Crystal & Space group & Theory & Result \\
\hline
Zr6AuAl & P4/mmm & r2SCAN & mean net atomic charge of Zr from Bader analysis 0.59 e; mean net atomic charge of Au from Bader analysis -2.27 e; mean net atomic charge of Al from Bader analysis -1.30 e \\
KErMo2O8 & Pbcn & r2SCAN & mean net atomic charge of K from Bader analysis 0.90 e; mean net atomic charge of Er from Bader analysis 2.29 e; mean net atomic charge of Mo from Bader analysis 2.75 e; mean net atomic charge of O from Bader analysis -1.09 e \\
Al(NH3)2F3 & C2/m & r2SCAN+rVV10 & mean net atomic charge of Al from Bader analysis 2.61 e; mean net atomic charge of N from Bader analysis -1.31 e; mean net atomic charge of H from Bader analysis 0.45 e; mean net atomic charge of F from Bader analysis -0.89 e \\
YAcW2N6 & C2/c & r2SCAN & mean net atomic charge of Y from Bader analysis 2.15 e; mean net atomic charge of Ac from Bader analysis 2.20 e; mean net atomic charge of W from Bader analysis 2.46 e; mean net atomic charge of N from Bader analysis -1.54 e \\
Sr2NiAuIn4 & Amm2 & r2SCAN & mean net atomic charge of Sr from Bader analysis 1.36 e; mean net atomic charge of Ni from Bader analysis -0.72 e; mean net atomic charge of Au from Bader analysis -1.30 e; mean net atomic charge of In from Bader analysis -0.17 e \\
Ca2Pd5P2 & P4/mmm & r2SCAN & mean net atomic charge of Ca from Bader analysis 1.39 e; mean net atomic charge of Pd from Bader analysis -0.42 e; mean net atomic charge of P from Bader analysis -0.34 e \\
Mg6CrN5 & P63/mcm & r2SCAN & mean net atomic charge of Mg from Bader analysis 1.68 e; mean net atomic charge of Cr from Bader analysis 0.81 e; mean net atomic charge of N from Bader analysis -2.18 e \\
Zr2Te & Pnma & r2SCAN & mean net atomic charge of Zr from Bader analysis 0.78 e; mean net atomic charge of Te from Bader analysis -1.57 e \\
HfZrTiIn & P4/nmm & r2SCAN & mean net atomic charge of Hf from Bader analysis 0.28 e; mean net atomic charge of Zr from Bader analysis 0.54 e; mean net atomic charge of Ti from Bader analysis 0.55 e; mean net atomic charge of In from Bader analysis -1.37 e \\
KCuMnSe2S & Cmcm & r2SCAN & mean net atomic charge of K from Bader analysis 0.82 e; mean net atomic charge of Cu from Bader analysis 0.50 e; mean net atomic charge of Mn from Bader analysis 1.23 e; mean net atomic charge of Se from Bader analysis -0.82 e; mean net atomic charge of S from Bader analysis -0.90 e \\
HfNb2Pd5Pt4 & I4/mmm & r2SCAN & mean net atomic charge of Hf from Bader analysis 1.95 e; mean net atomic charge of Nb from Bader analysis 1.59 e; mean net atomic charge of Pd from Bader analysis -0.44 e; mean net atomic charge of Pt from Bader analysis -0.74 e \\
cubic perovskite CsEuF3 & - & r2SCAN & mean net atomic charge of Cs from Bader analysis 0.90 e; mean net atomic charge of Eu from Bader analysis 1.68 e; mean net atomic charge of F from Bader analysis -0.86 e \\